SiO2 on Si0.5Ge0.5(001) strained to Si, O atom (bonded to 2 Si at 1.61 Å with an angle of 148°; 3.3 Å from the defect's centre; 0.8 Å into the amorphous SiO2 from the interface) at a Si dangling bond (backed by two Si and one Ge, a model of the Pb1 centre) (charge 0; spin moment 1 μB; 1.0 Å into the Si0.5Ge0.5 from the interface) in a stack by r2SCAN ΔSCF on HSE06 geometries (remark: atoms' shifts narrowly missed their lab check; one small model of the interface; the alloy is an ordered stand-in; the mean of any spin-split line) -> core-level O 1s binding-energy shift (relative to the same atom without the defect) -0.06 eV
m-hafnium oxide, Co interstitial, charge -1, atom: O with 1 Co at 1.88 Å and 3 Hf at 2.07 to 2.18 Å, 1.9 Å from the defect by r2SCAN ΔSCF (remark: such values missed their lab check) -> core-level O 1s binding-energy shift (relative to the same site in the perfect crystal) 0.48 eV, core-level O 1s binding-energy shift (relative to the mean over O's sites in the perfect crystal) 0.23 eV, initial-state part of the O 1s shift (relative to the same site in the perfect crystal) 0.58 eV, final-state (screening) part of the O 1s shift (relative to the same site in the perfect crystal) -0.10 eV
amorphous In-Zn mixed oxide with a molar In-to-Zn ratio of 1:1, O atom (neighbours Zn at 1.90 Å (which has 4 O), Zn at 1.96 Å (3 O), In at 2.05 Å (6 O), Zn at 2.29 Å (4 O); 2.52 Å from the defect) at an O vacancy with one H 2.3 Å away (charge -1; as H on metal; the missing O was bonded to 1 In and 3 Zn; the metals nearest to the vacant site are In at 1.9 Å, Zn at 2.0 Å, Zn at 2.2 Å, Zn at 2.2 Å and In at 3.0 Å) by r2SCAN ΔSCF (remark: not checked against measurements; a learned potential made the glass; it may ionize in a larger cell; metals trap two of the electrons, and in HSE06 such forms are almost never as stable as charge +1; without the cell's charged background, about 0.2 eV higher per unit of positive charge) -> core-level O 1s binding-energy shift (relative to its element's mean in the defect-free film) -0.25 eV
HfO2/SiO2 on strained Si0.75Ge0.25(001) with the in-plane lattice constant of Si, O atom (bonded to 2 Si at 1.61 to 1.65 Å with an angle of 143°; 4.2 Å from the defect's centre; 0.6 Å into the amorphous SiO2 from the Si0.75Ge0.25/SiO2 interface at the channel's upper face) at a Si vacancy with added H (charge -1; 2.6 Å into the Si0.75Ge0.25 from the Si0.75Ge0.25/SiO2 interface at the channel's upper face) in a stack by HSE06 ΔSCF (remark: atoms' shifts narrowly missed their lab check; one small model of the interface; the alloy is an ordered stand-in) -> core-level O 1s binding-energy shift (relative to the same atom without the defect) -0.21 eV
SiO2 on Si0.75Ge0.25(110) strained to Si, O atom (bonded to 2 Si at 1.61 to 1.62 Å with an angle of 153°; 2.5 Å from the defect's centre; 4.9 Å into the amorphous SiO2 from the other interface) at an O vacancy (charge 0; 5.5 Å into the amorphous SiO2 from the interface) in a stack by r2SCAN ΔSCF on HSE06 geometries (remark: atoms' shifts narrowly missed their lab check; one small model of the interface) -> core-level O 1s binding-energy shift (relative to the mean line inside the amorphous SiO2 without the defect) -0.10 eV
a-In–Ga–Zn–O with cation ratio In:Ga:Zn = 3:2:1, O atom (neighbours Zn at 1.94 Å (which has 4 O), Zn at 1.95 Å (4 O), In at 2.15 Å (4 O), In at 2.46 Å (6 O); 2.62 Å from the defect) at an O vacancy holding one H (charge -1; as H on metal; the missing O was bonded to 1 In, 1 Ga and 1 Zn; nearest metals Zn at 1.9 Å, Ga at 1.9 Å, In at 2.2 Å, Ga at 3.2 Å and In at 3.7 Å) by LAK ΔSCF on r2SCAN geometries (remark: not checked against measurements; a learned potential made the glass; metals trap two of the electrons, and in HSE06 such forms are almost never as stable as charge +1; without the cell's charged background, about 0.2 eV higher per unit of positive charge) -> core-level O 1s binding-energy shift (relative to its element's mean in the defect-free film) -0.90 eV
amorphous HfO2 on amorphous In3GaZn2O8, O atom (bonded to 1 Al at 1.88 Å, 1 Zn at 1.94 Å and 1 In at 2.11 Å; bonded to the added Al; 1.3 Å into the amorphous In3GaZn2O8 from the interface) at Al on In's site with added H (charge +1; 0.6 Å into the amorphous In3GaZn2O8 from the interface) in a stack by PBEsol ΔSCF on HSE06 geometries (remark: atoms' shifts narrowly missed their lab check; one small model of the interface) -> core-level O 1s binding-energy shift (relative to the mean line inside the amorphous In3GaZn2O8 without the defect) -0.03 eV, initial-state part of the O 1s shift (relative to the mean line inside the amorphous In3GaZn2O8 without the defect) -0.17 eV, final-state (screening) part of the O 1s shift (relative to the mean line inside the amorphous In3GaZn2O8 without the defect) 0.14 eV
ordered Hf0.5Zr0.5O2 [Pc, #7], La atom occupying a Zr lattice site paired with a N atom occupying an O lattice site, polar orthorhombic phase, Hf and Zr in alternate (001) planes, charge +2, on the O site with 2 Hf at 2.04 to 2.13 Å and 1 Zr at 2.17 Å, atom: O with 1 N at 1.48 Å, 2 Hf at 2.11 to 2.78 Å and 1 Zr at 2.35 Å, 1.5 Å from the defect by HSE06 ΔSCF on r2SCAN geometries (remark: such values missed their lab check) -> core-level O 1s binding-energy shift (relative to the same site in the perfect crystal) 2.74 eV, core-level O 1s binding-energy shift (relative to the mean over O's sites in the perfect crystal) 2.50 eV